Simulation summary

Formula & System & Functional & Remark & Electron capture barrier from Marcus theory (initial charge state 0) [eV] \\
\hline
monoclinic gallia & Ca$_{Ga}$-V$_{Ga}$ associate, at Ga sites with 4 O neighbors (average 1.84 Å) and 6 O neighbors (average 2.00 Å), spin moment 2 μB in the 0 charge state and 1 μB in the -1 charge state & r²SCAN & the same atoms are lower as another defect; the spin is unsure; such barriers missed their lab check, and real ones can be far lower & 0.44 \\